{"compound": "La3Ni3Ge2", "space_group": "Cmcm", "system": "(010) slab, d_slab = 10.3 Å", "method": "r²SCAN", "mean NN distance [Å]": 2.585, "film thickness (nucleus to nucleus) [Å]": 8.316, "closest atom–atom distance [Å]": 2.501}
{"compound": "Ru3Ir", "space_group": "Imm2", "system": "(100) surface, 8.1 Å film", "method": "r²SCAN", "mean NN distance [Å]": 2.571, "film thickness (nucleus to nucleus) [Å]": 6.561, "closest atom–atom distance [Å]": 2.563}
{"compound": "Nb4CrSi3", "space_group": "I4/mcm", "system": "(101) slab, d_slab = 4.4 Å", "method": "PBEsol", "mean NN distance [Å]": 2.476, "film thickness (nucleus to nucleus) [Å]": 2.962, "closest atom–atom distance [Å]": 1.979}
{"compound": "Ni3GeSi2", "space_group": "P21/m", "system": "(100) slab, d_slab = 11.4 Å", "method": "r²SCAN", "mean NN distance [Å]": 2.331, "film thickness (nucleus to nucleus) [Å]": 10.17, "closest atom–atom distance [Å]": 2.250}
{"compound": "Fe2IrRh6", "space_group": "C2/m", "system": "(100) slab, d_slab = 12.4 Å", "method": "PBEsol", "mean NN distance [Å]": 2.599, "film thickness (nucleus to nucleus) [Å]": 10.78, "closest atom–atom distance [Å]": 2.554}
{"compound": "Z-phase TaCrN", "space_group": "P4/nmm", "system": "(110) slab, d_slab = 8.5 Å", "method": "r²SCAN", "mean NN distance [Å]": 2.074, "film thickness (nucleus to nucleus) [Å]": 6.705, "closest atom–atom distance [Å]": 2.047}
{"compound": "CoCuAl", "space_group": "P21/m", "system": "(100) slab, d_slab = 15.4 Å", "method": "r²SCAN", "mean NN distance [Å]": 2.461, "film thickness (nucleus to nucleus) [Å]": 14.30, "closest atom–atom distance [Å]": 2.418}
{"compound": "ordered Sc0.6Ga0.4N", "space_group": "Immm", "system": "(010) slab, d_slab = 4.4 Å", "method": "HSE06", "mean NN distance [Å]": 2.112, "film thickness (nucleus to nucleus) [Å]": 2.658, "closest atom–atom distance [Å]": 2.081}
{"compound": "MgScAu2", "system": "(110)-oriented slab, thickness of about 9 Å, with substitution of the outermost Au by Zn", "method": "PBEsol", "mean NN distance [Å]": 2.794, "height difference Δz between the highest and lowest atoms [Å]": 7.080, "substituent–host nearest-neighbor distance in the film [Å]": 2.789}
{"compound": "Pt4Pd5Zn4", "system": "(110)-oriented slab, ca. 14 Å thick, in the ordered crystal's own setting, outermost Pt sites occupied by Au", "method": "PBEsol", "mean NN distance [Å]": 2.601, "height difference Δz between the highest and lowest atoms [Å]": 13.10, "substituent–host nearest-neighbor distance in the film [Å]": 2.629}
{"compound": "GdNi4As2", "space_group": "P42/mnm", "system": "(100) slab, d_slab = 3.6 Å", "method": "PBEsol", "mean NN distance [Å]": 2.365, "film thickness (nucleus to nucleus) [Å]": 2.936, "closest atom–atom distance [Å]": 2.252}
{"compound": "RhPt2Bi4", "system": "(001)-oriented slab, ca. 12 Å thick, in the ordered crystal's own setting, outermost Bi sites occupied by Sn", "method": "PBEsol", "mean NN distance [Å]": 2.652, "height difference Δz between the highest and lowest atoms [Å]": 10.56, "substituent–host nearest-neighbor distance in the film [Å]": 2.605}
{"compound": "tin diselenide", "space_group": "R-3m", "system": "nanosheet, number of layers: 1", "method": "HSE06+D3", "mean NN distance [Å]": 2.700, "height difference Δz between the highest and lowest atoms [Å]": 3.131, "cell parameter a [Å]": 3.810}
{"compound": "SrGeF", "space_group": "R-3m", "system": "(11-20) slab, d_slab = 4.1 Å", "method": "r²SCAN", "mean NN distance [Å]": 2.404, "film thickness (nucleus to nucleus) [Å]": 2.042, "closest atom–atom distance [Å]": 2.394}
{"compound": "CoPt2Ni", "space_group": "R-3m", "system": "(11-20) slab, d_slab = 8.0 Å", "method": "r²SCAN", "mean NN distance [Å]": 2.528, "film thickness (nucleus to nucleus) [Å]": 6.650, "closest atom–atom distance [Å]": 2.443}
{"compound": "Ni2CuAl", "space_group": "I4/mmm", "system": "(100) surface, 3.7 Å film", "method": "r²SCAN", "mean NN distance [Å]": 2.405, "film thickness (nucleus to nucleus) [Å]": 2.045, "closest atom–atom distance [Å]": 2.400}
{"compound": "TaWN", "space_group": "P4/nmm", "system": "(100) slab, d_slab = 7.7 Å", "method": "r²SCAN", "mean NN distance [Å]": 2.112, "film thickness (nucleus to nucleus) [Å]": 6.139, "closest atom–atom distance [Å]": 1.982}
{"compound": "Ga2GeO5", "space_group": "Cmcm", "system": "(010) slab, d_slab = 9.8 Å", "method": "HSE06", "mean NN distance [Å]": 1.848, "film thickness (nucleus to nucleus) [Å]": 8.806, "closest atom–atom distance [Å]": 1.734}
{"compound": "Cs2NpBr6", "space_group": "Fm-3m", "system": "(111) slab, d_slab = 12.7 Å", "method": "PBEsol", "mean NN distance [Å]": 2.966, "film thickness (nucleus to nucleus) [Å]": 9.472, "closest atom–atom distance [Å]": 2.728}
{"compound": "ScSiTe3", "space_group": "P-31m", "system": "nanosheet, number of layers: 1", "method": "HSE06+D3", "mean NN distance [Å]": 2.553, "height difference Δz between the highest and lowest atoms [Å]": 3.730, "cell parameter a [Å]": 6.999}
{"compound": "CaRhN", "space_group": "P4/mmm", "system": "(110) surface, 7.5 Å film", "method": "r²SCAN", "mean NN distance [Å]": 2.085, "film thickness (nucleus to nucleus) [Å]": 5.081, "closest atom–atom distance [Å]": 1.872}
{"compound": "SrMg2Au", "space_group": "Cmcm", "system": "(110) slab, d_slab = 12.3 Å", "method": "r²SCAN", "mean NN distance [Å]": 2.861, "film thickness (nucleus to nucleus) [Å]": 10.82, "closest atom–atom distance [Å]": 2.708}
{"compound": "TaMo3C2N2", "space_group": "P-6m2", "system": "(11-20) slab, d_slab = 5.8 Å", "method": "r²SCAN", "mean NN distance [Å]": 2.036, "film thickness (nucleus to nucleus) [Å]": 4.243, "closest atom–atom distance [Å]": 2.000}
{"compound": "AuAlS2", "space_group": "P42/m", "system": "(101) surface, 4.2 Å film", "method": "r²SCAN", "mean NN distance [Å]": 2.203, "film thickness (nucleus to nucleus) [Å]": 3.374, "closest atom–atom distance [Å]": 2.110}